DFT results

| crystal | space group | functional | result |
|---|---|---|---|
| YNiIr2B2 | Cmmm | r2SCAN | shortest Ni–B bond length 2.11 Å; shortest Ir–B bond length 2.24 Å; shortest Y–B bond length 3.00 Å |
| Ti6FeCo5 | Cmmm | r2SCAN | shortest Ti–Fe bond length 2.57 Å; shortest Ti–Co bond length 2.58 Å |
| Pd8Ge2As | Immm | r2SCAN | shortest Pd–As bond length 2.52 Å; shortest Pd–Ge bond length 2.53 Å |
| Al₂ZnAu₄Ca | R3̄m | r2SCAN | shortest Au–Al bond length 2.62 Å; shortest Au–Zn bond length 2.67 Å; shortest Ca–Au bond length 3.12 Å |
| Ba3CeCrS6 | R-3c | r²SCAN+rVV10 | shortest Cr–S bond length 2.48 Å; shortest Ce–S bond length 2.81 Å; shortest Ba–S bond length 3.17 Å |
| CuRa₂O₂Cl | R3̄m | r²SCAN+rVV10 | shortest Cu–O bond length 1.78 Å; shortest Ra–O bond length 2.64 Å; shortest Ra–Cl bond length 3.40 Å |
| Na2Hg3S4 | Pbca | r2SCAN | shortest Hg–S bond length 2.35 Å; shortest Na–S bond length 2.86 Å |
| C19H13ClO | Pc | r²SCAN+rVV10 | shortest C–H bond length 1.08 Å; shortest C–O bond length 1.23 Å; distance between nearest carbon atoms 1.35 Å; shortest C–Cl bond length 1.74 Å |
| MgZrPdAu | F-43m | r2SCAN | shortest Mg–Au bond length 2.86 Å; shortest Mg–Pd bond length 2.86 Å; shortest Zr–Pd bond length 2.86 Å |
| SnNiZr₂ | P2₁/m | r2SCAN | shortest Ni–Sn bond length 2.62 Å; shortest Zr–Ni bond length 2.66 Å |
| Mo₄Nd₂O₁₅ | P1̄ | r2SCAN | shortest Mo–O bond length 1.68 Å; shortest Nd–O bond length 2.35 Å |
| C₁₁H₈BrHgI₂N₃O | C2/m | r²SCAN+rVV10 | shortest Hg–N bond length 2.48 Å; shortest Hg–I bond length 2.65 Å |
| Ca2TaNbN4 | P2/m | r2SCAN | shortest Ta–N bond length 2.16 Å; shortest Nb–N bond length 2.19 Å; shortest Ca–N bond length 2.41 Å |
| Y₆P₅F | C2/m | r2SCAN | shortest Y–P bond length 2.73 Å; shortest Y–F bond length 2.86 Å |
| RhZnLi₂F₈ | Cmmm | r2SCAN | shortest Rh–F bond length 1.89 Å; shortest Zn–F bond length 1.89 Å; shortest Li–F bond length 1.92 Å |
| AlCr₅Ta₆ | Immm | r2SCAN | shortest Ta–Cr bond length 2.64 Å; shortest Ta–Al bond length 2.73 Å |
| NbSi | P213 | r2SCAN | shortest Nb–Si bond length 2.56 Å |
| Rh₅FeSc₄ | P4/mmm | r2SCAN | shortest Fe–Rh bond length 2.65 Å; shortest Sc–Rh bond length 2.76 Å |
| Ba₆Se₅ | C2/m | r²SCAN+rVV10 | shortest Ba–Se bond length 3.22 Å |
| PtGeSb | P2₁/c | r2SCAN | shortest Pt–Ge bond length 2.50 Å; shortest Ge–Sb bond length 2.68 Å |
| C4H8F4O2Te | C2/c | r²SCAN+rVV10 | shortest C–H bond length 1.09 Å; shortest C–O bond length 1.44 Å; shortest Te–F bond length 1.89 Å |
| Pt₃Ni₂Cr | Cmmm | r2SCAN | shortest Ni–Pt bond length 2.62 Å; shortest Cr–Pt bond length 2.66 Å |
| CsRbPdCl4 | Pmmm | r²SCAN+rVV10 | shortest Pd–Cl bond length 2.32 Å; shortest Rb–Cl bond length 3.34 Å; shortest Cs–Cl bond length 3.48 Å |
| Ti4MoRh3 | I4/mmm | r2SCAN | shortest Ti–Mo bond length 2.67 Å; shortest Ti–Rh bond length 2.67 Å |